Calculated properties

compound; symmetry; method; remark; formation energy referenced to the R3m phases of WNbS2Se2 and WNbS2Te2 [meV atom⁻¹]
W2Nb2S4Te3Se; Pm, #6; rVV10; doubtful: the cell and its end members may not have kept one structure; -2.977